O monovacancy near the interface of Al2O3-capped, Ga-terminated GaAs(001), 0.1 Å into the amorphous Al2O3 from interface 2, the lower cation-terminated (001) face of GaAs against Al2O3, at a site bonded to 1 Al + 2 Ga by HSE06 hybrid DFT (remark: one site in one model; a metastable level; a lower structure may be missing; this method missed its lab check) => (+2/+1) charge transition level above the VBM of GaAs 0.73 eV, (+2/+1) charge transition level below the CBM of GaAs 0.52 eV, thermodynamic transition level ε(+2/+1) relative to the valence band maximum of amorphous Al2O3 3.49 eV, CTL (+2/+1) depth below the a-Al2O3 CBM 1.95 eV
V_O near the HfO2/GaAs(110) interface, interface 1 (upper GaAs(110) against HfO2) + 2.0 Å into a-HfO2, site with 3 bonded Hf by HISS (remark: one site in one model; the glass itself may hold the carrier; the same calculation in HSE06 missed its lab check) => (0/-2) charge transition level above the VBM of GaAs 1.41 eV
V_As near the Al0.25Ga0.75As/GaAs(001) interface, with the Al0.25Ga0.75As pseudomorphic, in the Al0.25Ga0.75As, 2.1 Å away from interface 1, site bonded to 1 aluminum and 3 gallium atoms by TASK (remark: one site in one model; a metastable level in HSE06; the same calculation in HSE06 missed its lab check) => (+1/0) charge transition level above the VBM of GaAs 0.60 eV